Within PBE+U, Ba2NiFeO6 [R-3m] is found to have a formation energy from the elements of -1.98 eV atom⁻¹.
Ba1 Ni1 O2 [#63] was studied in r2SCAN+rVV10, where its bulk modulus B equals 89 GPa.
Within PBE, Hf1 Pt5 Sc2 [#123] is found to have an atomic volume of 17.1 A^3/atom.
La2Th2O7 [P-4m2] was studied in r2SCAN, where its volumetric mass density equals 7.85 g/cm^3, its energy relative to the most stable decomposition products equals 61 meV atom⁻¹ and its cohesive energy equals 7.50 eV atom⁻¹.
H6 Mn1 Os1 Rb2 [#164] was studied in r2SCAN with spin-orbit coupling in second variation, where its orbital magnetic moment of the most magnetic atom (r2SCAN) equals 0.025 μB.
sodium barium orthovanadate (NaBaVO4) [#2] was studied in r2SCAN+U, where its volumetric mass density equals 4.22 g/cm^3 and its energy relative to the most stable decomposition products equals 19 meV atom⁻¹.
Within r2SCAN+rVV10, Br6 Co1 Cu1 Rb2 [#139] is found to have a largest atom-resolved magnetic moment of 2.38 μB and a Js of 0.00 T.
Within PBEsol, fully quasi-harmonic, magnesium metaborate (MgB2O4) [#40] is found to have a direction-averaged CLTE (PBEsol, full QHA, T = 300 K) of 5.6 10⁻⁶/K.
lead(II) fluoride (PbF2) [#129] was studied in r2SCAN+rVV10, where its formation energy from the elements equals -2.57 eV atom⁻¹. When PbF2 (orthorhombic, Pnma) is measured, the formation enthalpy is -664 kJ/mol.
Fe1 H4 N1 S2 [#15] was studied in r2SCAN, where its total magnetic moment per atom equals 0.00 μ_B/atom.
Within PBE, nordenskiöldine (CaSn(BO3)2) is found to have a calculated Eg (direct) of 4.05 eV.
Fr1 Sb1 Sr1 [#129] was studied in r2SCAN+rVV10, where its total magnetic moment per atom equals 0.00 μ_B/atom.
Within r2SCAN+U, K1 Mn1 O4 V1 [#150] is found to have a formation energy from the elements of -2.33 eV atom⁻¹.
Within r2SCAN+rVV10, Mo1 Nb1 O6 Sr2 [#14] is found to have a volumetric mass density of 5.94 g/cm^3 and a cohesive energy of 6.35 eV atom⁻¹.
Co3 Ge2 Mn2 Ni1 [#122] was studied in PBE, where its largest atom-resolved magnetic moment equals 3.16 μB, its Js equals 1.27 T, its abs(P(EF)) equals 10 % and its energetic preference for ferromagnetism over the lowest-lying alternative ordering equals 102 meV per magnetic atom.
La1 Sb3 Se6 [#26] was studied in HSE06, where its calculated Eg (direct) equals 1.36 eV.
Au1 La1 Pt1 Sn1 [#216] was studied in PBE, where its formation energy from the elements equals -0.74 eV atom⁻¹.
aluminium oxychloride (AlOCl) [#59] was studied in r2SCAN+rVV10, where its calculated smallest direct bandgap minus fundamental bandgap of an isolated layer equals 0.29 eV, its monolayer ionization potential equals 8.23 eV, its ΔE_vac across an isolated layer equals 0.00 eV, its calculated band gap increase from bulk to freestanding monolayer equals 0.20 eV and its net sheet magnetisation of a free-standing layer equals 0 μB per nm².
Within r2SCAN+rVV10, antimony(III) oxide (Sb2O3) [#4] is found to have a volumetric mass density of 5.63 g/cm^3, an energy relative to the most stable decomposition products of 19 meV atom⁻¹ and a cohesive energy of 4.26 eV atom⁻¹. Experimentally, Sb2O3 (phase not stated) has a density of 5670 kg/m³ (293 K) and a cohesive energy of 4.14 eV per atom (heats of formation).
Within G0W0@r2SCAN, 2H-barium manganite [#194] (start: r²SCAN) is found to have a fundamental gap from single-shot GW on top of r²SCAN of 3.94 eV, a G0W0/r2SCAN lowest spin-allowed direct bandgap of 4.15 eV, a splitting between majority- and minority-spin conduction band minima in r²SCAN-based G0W0 of 0.00 eV and a valence band edge spin splitting (G0W0 on r2SCAN) of 0.00 eV.
Within r2SCAN, O6 Pt1 Sn2 [#58] (spin-restricted) is found to have a volumetric mass density of 7.38 g/cm^3 and a cohesive energy of 4.63 eV atom⁻¹.
Within r2SCAN+U, Ga1 Ni2 O4 [#227] is found to have an atomic volume of 9.9 A^3/atom.
Br7 Se1 Ti3 [#156] was studied in r2SCAN+rVV10, where its total magnetic moment per atom equals 0.27 μ_B/atom.
Al4 Au4 Ba1 [#87] was studied in r2SCAN, where its atomic volume equals 21.1 A^3/atom.